InGaZnO₄ (amorphous), reaction Zn-O + NH3 → Zn-NH2 + H-O of one molecule with one Zn-O bond, at one 1.95 Å bond picked for a low transition state and for a low product, with the attacked Zn bonded to 4 O, and the leaving O to 2 Zn, 1 Ga and 1 In at angles of 90°, 104° and 157° to the bond | r2SCAN+rVV10 (remark: a learned potential made the glass; other bonds change too; the attacked bond doesn't fully break) | change in zero-point energy on reaction (from the free molecule and the empty glass) 0.09 eV
wurtzite GaN, Sc_Ga–Beᵢ pair, charge +2, Cs symmetry, local vibrational mode: the 6th highest of 7, in a phonon gap | r²SCAN (remark: its lab check passed, but had no case like this) | harm. freq. 485 cm⁻¹
tetragonal (P42/nmc) Hf₀.₅Zr₀.₅O₂:La with La at a cation-site fraction of 12.5% and compensating V_O at an O-site fraction of 3.12%, film constrained in plane to the (111) net of the polar phase, biaxially strained by -2%, own lowest-energy orientation, alloy modeled by one Hf₁₄Zr₁₄La₄O₆₂ SQS | r2SCAN+rVV10 (remark: the tetragonal cell is distorted, and is tetragonal only on average) | average Bader charge of Zr 2.69 e
amorphous In-Ga-O with In:Ga = 1:1, Ga atom (bonded to 4 O; 3.47 Å from the defect) at an O vacancy (charge 0; the missing O was bonded to 1 In and 2 Ga; nearest metals In at 1.3 Å, Ga at 1.6 Å, In at 3.5 Å, Ga at 3.5 Å and Ga at 3.5 Å) | r²SCAN (remark: such values missed their lab check; a learned potential made the glass; includes a lasting rearrangement of the glass; the sign means little, as η is near 1) | C_Q(⁷¹Ga) -9.8 MHz | EFG asymmetry parameter η 0.99
reaction Ir(hfac)(CO)2* → Ir(CO)2* + hfac* on Ir(111) precovered with 5.0 O per nm², 1.61 nm² cell, hfac: hexafluoroacetylacetonate | optB88-vdW//rev-vdW-DF2 (remark: the same calculation in rev-vdW-DF2 missed its lab check on clean surfaces' barriers; the barrier may be far too high, as the path may not begin at the reactant's lowest pose; DFT didn't follow the whole path; the clean surface's value is doubtful) | transition-state destabilisation relative to the clean surface, both energies referenced to the gas (positive = less stable) 0.99 eV
clean (111) surface of silicon in its 2×2 adatom reconstruction, reaction Sb(CH3)3(g) → Sb(CH3)2* + CH3* (dissociative adsorption; Sb(CH3)2 goes to the Si rest atom and CH3 to the Si adatom) at an adatom and the nearest rest atom (bare Si and bare Si), surface supercell of 1.54 nm² | rev-vdW-DF2//r2SCAN+rVV10 (remark: r2SCAN+rVV10 missed its lab check on barriers; a spin crossing wasn't calculated; the path was followed in a higher electronic state) | transition-state energy relative to the separated reactants -0.09 eV | reverse barrier 2.27 eV
monoclinic ZrO₂, N_O–Sc_Zr pair, charge +1, at a 3-fold site of O, C1 symmetry, atom: the defect's N, with 1 O, 1 Sc and 1 Zr as neighbours | r²SCAN | largest eigenvalue of the on-site force-constant matrix (all other atoms held fixed) 29.7 eV/Å² | intermediate principal value of the onsite force-constant tensor Φ_ii (all other atoms clamped) 14.8 eV/Å² | self-force constant along the softest principal axis with the rest of the lattice frozen 5.06 eV/Å²
WCl₅ adsorbed on the clean GaAs(110) surface, not dissociated, surface concentration 0.74E14 cm-2 | ωB97M-V//r2SCAN+rVV10 (remark: the same calculation in r2SCAN+rVV10 missed its lab check) | energy of adsorption, negative when adsorption is favorable -1.74 eV
CH₃_Te defect in free-standing single-layer 2H-MoTe₂ | r2SCAN+rVV10 (remark: the same atoms are lower as another defect; a lower bound, as the guest's own compounds aren't counted; not checked against measurements) | E_f (q = 0), Mo-rich, μ_C from graphite and μ_H from H₂ gas 1.80 eV | E_f (q = 0), Te-rich, μ_C from graphite and μ_H from H₂ gas 2.14 eV
Al5W (space group P6322), interstitial C next to a vacancy of Al, vacancy on the 2d Al site | LAK + defect scattering theory (remark: not checked against measurements; only the initial slope, as a whole at.% may add far less) | direction-averaged residual resistivity per atomic percent in the dilute limit 50.2 μΩ cm per at.%
4H-SiC (space group P6₃mc), O_C–Sc_Si pair, 4H polytype, charge 0, spin 1/2, on the hexagonal site of C and the quasi-cubic site of Si, about C1 symmetry, nucleus: Sc with 1 O at 2.05 Å and 3 C at 2.11 to 2.15 Å, part of the defect, 3.05 Å from the atom with the most spin | DD-PBE0 on HSE06 geometries | local spin population from Voronoi analysis 0.096 electrons
aqueous conversion of [Ca(C5H7O2)(OH)(H2O)3] (distorted octahedral, singlet, ligand bound by 2 carbonyl O) to [Ca(C5H7O2)(OH)(H2O)2] (trigonal bipyramidal, singlet, ligand bound by 2 carbonyl O), balanced by liquid water; ligand, in any protonation state: acetylacetonate | ωB97M-V/SMD//B3LYP-D4 with no outer waters (remark: not checked against measurements) | standard Gibbs energy change at 25 °C 18.7 kJ mol⁻¹
Cu (space group Fm3̄m), ordered alloy formed by replacing 1 out of every 16 Cu atoms with Sb, neutral Cu₁₅Sb cell of space group Im-3m, uniaxial tension along [110], other stress components relaxed | GGA-PBEsol | σ_true at 10% tensile strain 3.56 GPa
reaction MoF₅* + H* → MoF₄* + HF* on Si-terminated Mo₃Si(110) precovered with 14.8 H per nm², A = 1.35 nm² | rev-vdW-DF2 (remark: this method missed its lab check on clean surfaces' barriers; the layer rearranges into a higher form than its reference, and a lower one may exist; it may split as it lands; only an estimate, as no saddle converged) | activation energy relative to the separately adsorbed reactants 2.04 eV
hexagonal TaN (space group P6̄m2), interstitial Zn (Znᵢ) diffusion | r²SCAN | QTAIM (Bader) net atomic charge of Zn at the saddle point 0.35 e | Zn magnetic moment at the saddle point 0 μ_B | relaxation volume ΔV_rel at the transition state 23.3 Å³ | minimum Zn-N distance at the transition state 1.84 angstrom | minimum Zn-Ta distance at the transition state 2.26 angstrom
gaseous Ti(OMe)4(AsH3), name: (arsine)tetramethoxotitanium | ωB97M-V//ωB97X-D3(BJ) | Ti 3d contribution to the orbital occupied by the extra electron in the fragmented anion 82 % | O 2p contribution to the orbital occupied by the extra electron in the fragmented anion 8 % | fraction of the fragmented anion's excess-electron orbital lying outside the occupied free-atom shells 8 % | RMS radius of the excess-electron orbital in the fragmented anion 1.2 angstrom